DFT results

crystal & space group & system & functional & remark & formation energy [eV] \\
\hline
In$_{4}$Ga$_{2}$PAs$_{5}$ & Pmm2 & neutral arsenic vacancy (site 2 of 5), relative to the pure elements, supercell of 24 atoms & DFT (LDA) & doubtful: it includes the strain energy of another functional's geometry & 2.61 \\
LaPbSbO6 & P312 & neutral Cu interstitial, 27-atom cell, from the pure elements & DFT-PBEsol & - & 1.45 \\
Sr$_{3}$Ca$_{3}$As$_{4}$P$_{2}$ & P$\bar{6}$2m & neutral calcium-on-strontium antisite defect, relative to the pure elements, supercell of 36 atoms & DFT-r2SCAN & - & 0.02 \\
Y$_{3}$Zn$_{2}$Al$_{3}$ & Cmcm & neutral interstitial yttrium, relative to the pure elements, supercell of 48 atoms & DFT-HSE06 & doubtful: it includes the strain energy of another functional's geometry & 2.12 \\
PtNi5Al6 & P4/mmm & neutral Ni-on-Pt antisite, 48-atom cell, from the pure elements & DFT-r2SCAN & - & 0.58 \\
Sc3CoIn2 & P4/mmm & neutral Sc vacancy (12-fold site), 24-atom cell, from the pure elements & DFT-HSE06 & doubtful: it includes the strain energy of another functional's geometry & 1.60 \\
Sc2CrSbO8 & Cmmm & neutral Sb-on-Sc antisite, 24-atom cell, from the pure elements & DFT-HSE06 & doubtful: it includes the strain energy of another functional's geometry & 2.53 \\
RhCu & P4/nmm & neutral copper-on-rhodium antisite defect, Rh-rich environment, 32 atoms per supercell & mBEEF & doubtful: it includes the strain energy of another functional's geometry & 0.11 \\
ZrSnTe$_{4}$ & Imma & neutral tin vacancy, relative to the pure elements, supercell of 24 atoms & r²SCAN+SOC & doubtful: it includes the strain energy of another functional's geometry & 1.95 \\
MgZn$_{7}$S$_{4}$Se$_{4}$ & P1 & neutral interstitial selenium, relative to the pure elements, supercell of 32 atoms & DFT-HSE06 & doubtful: it includes the strain energy of another functional's geometry & 2.20 \\
ordered InTe$_{0.5}$Se$_{0.5}$ & R$\bar{3}$m & neutral selenium-on-tellurium antisite defect, relative to the pure elements, supercell of 28 atoms & DFT (LDA) & doubtful: it includes the strain energy of another functional's geometry & -0.19 \\
Sr$_{2}$RuZnO$_{6}$ & I4/m & neutral zinc vacancy, relative to the pure elements, supercell of 40 atoms & DFT-r2SCAN & - & 4.67 \\
Y$_{6}$BiSe$_{5}$ & C2/m & neutral selenium vacancy (site 1 of 3), relative to the pure elements, supercell of 36 atoms & DFT-HSE06 & doubtful: it includes the strain energy of another functional's geometry & 4.11 \\
BaSrCoWO$_{6}$ & F$\bar{4}$3m & neutral barium vacancy, relative to the pure elements, supercell of 40 atoms & DFT-r2SCAN & not the ground state; doubtful: the reference from which the result counts may be unsound & 5.90 \\
Hf5Ga6 & Cmmm & neutral Hf vacancy (site 1 of 3), 44-atom cell, Hf-rich & PET-OMAD-S (machine-learned potential) & - & 2.91 \\
Ta$_{2}$Ir$_{2}$AlSb & Fdd2 & neutral aluminum vacancy, relative to the pure elements, supercell of 24 atoms & DFT-PBEsol & - & 5.04 \\
RbPbAs & P6$_{3}$mc & neutral rubidium vacancy, relative to the pure elements, supercell of 24 atoms & DFT (LDA) & doubtful: it includes the strain energy of another functional's geometry & 2.03 \\
ordered Sn$_{0.1875}$Ge$_{0.75}$Si$_{0.0625}$ & P3m1 & neutral interstitial fluorine, relative to the pure elements, supercell of 48 atoms & SevenNet-0 (machine-learned potential) & - & -2.39 \\
In$_{4}$S$_{2}$Se$_{3}$Te & - & neutral selenium vacancy (site 2 of 3) in a sheet, relative to the pure elements, supercell of 20 atoms & r²SCAN+SOC & doubtful: it includes the strain energy of another functional's geometry & 1.63 \\
WPd$_{4}$ & R$\bar{3}$m & neutral interstitial carbon, relative to the pure elements, supercell of 35 atoms & DFT-r2SCAN & - & 1.05 \\
W2TiMoTe8 & Pmm2 & neutral Te-on-W antisite (site 1 of 2), 24-atom cell, from the pure elements & rev-vdW-DF2 & doubtful: it includes the strain energy of another functional's geometry & 2.87 \\
Y2Pt5Cu5 & Pmmm & neutral H interstitial, 24-atom cell, from the pure elements & r²SCAN+rVV10 & doubtful: it includes the strain energy of another functional's geometry & 0.22 \\
Zr$_{3}$Nb$_{2}$MoN$_{6}$ & P$\bar{6}$m2 & neutral molybdenum-on-zirconium antisite defect (site 2 of 2), relative to the pure elements, supercell of 48 atoms & DFT-r2SCAN & - & 2.29 \\
Ru$_{7}$IrSi$_{8}$ & Fmmm & neutral iridium-on-silicon antisite defect (next to 1 Ir, 7 Ru and 6 Si), relative to the pure elements, supercell of 32 atoms & DFT-HSE06 & doubtful: it includes the strain energy of another functional's geometry & 2.98 \\
InGa3Al3As7 & R3m & neutral Al-on-As antisite (site 3 of 7), 42-atom cell, from the pure elements & PET-OMat-S+D3(BJ) (machine-learned potential) & - & 2.57 \\
KCdSbCl6 & P312 & neutral K interstitial, 27-atom cell, from the pure elements & optB88-vdW & doubtful: it includes the strain energy of another functional's geometry & -0.95 \\
Mg$_{3}$RhAl$_{3}$Si$_{2}$ & P31m & neutral magnesium-on-aluminum antisite defect, relative to the pure elements, supercell of 54 atoms & MACE-MPA-0 (machine-learned potential) & - & 0.47 \\
InGaPSb & Pmm2 & neutral gallium vacancy (next to 2 P and 2 Sb), relative to the pure elements, supercell of 32 atoms & DFT-r2SCAN & doubtful & 2.54 \\
ordered Hf$_{0.25}$Zr$_{0.75}$Zn$_{2}$ & P3m1 & neutral zinc vacancy (site 1 of 4), relative to the pure elements, supercell of 36 atoms & DFT-r2SCAN & - & 2.17 \\
FeCoNi$_{4}$S$_{8}$ & I$\bar{4}$m2 & neutral sulfur vacancy (next to 1 Co and 3 Ni), relative to the pure elements, supercell of 28 atoms & DFT-HSE06 & doubtful: it includes the strain energy of another functional's geometry & 1.67 \\
Hf$_{2}$TiGeO$_{8}$ & Pmmm & neutral oxygen vacancy (next to 1 Hf and 2 Ti), relative to the pure elements, supercell of 36 atoms & MACE-MPA-0 (machine-learned potential) & - & 4.28 \\
TiMo$_{8}$ & I4/mmm & neutral molybdenum vacancy (next to 6 Mo and 2 Ti), Ti-rich environment, 27 atoms per supercell & GAM & doubtful: it includes the strain energy of another functional's geometry & 5.13 \\